crystal, symmetry, functional, powder's static d [pm/V], largest static d for like polarisations [pm/V]
Cs2LiVO4, Cmc21, "r2SCAN, static, by perturbation theory", 1.95, 3.06